GaIn3Te4 in I422 by r2SCAN (remark: doubtful: it includes the strain energy of another functional's geometry) => mixing energy relative to InTe and GaTe in the I4/mcm structure 30.48 meV/atom